AuNi3Y4 in #25 by r2SCAN → average Y Bader charge 1.55 e, average Ni Bader charge -1.45 e, average Au Bader charge -1.82 e
Sc2SrRa2O6 in #139 by r²SCAN shifted to the HSE06 gap → ordinary-ray index of refraction at a wavelength of 589 nm 1.99, refractive index for 589 nm light polarised parallel to the c-axis 2.01
Cs4Mg2PbSn in Amm2 by r²SCAN shifted to the HSE06 gap with spin–orbit coupling → calculated excess of the optical onset over the energy gap 0.29 eV, direct absorption edge (α = 10 μm⁻¹) 1.30 eV, coefficient of direct absorption for 589 nm light 54 per μm, limiting efficiency of a 0.5-micrometre-thick solar cell based on the direct absorption spectrum 11.9 %
Cs2LiSrBr5 in Cmc21 by r²SCAN+rVV10 → density of states effective mass for electrons 0.42 m₀, electron effective density of states (Nc) at room temperature 6.9e+18 cm⁻³, energy offset of the second conduction band from the first 0.10 eV, m_h* 8.0 m₀, valence band DOS mass 6.8 m₀, effective valence band density of states (300 K) 4.4e+20 cm⁻³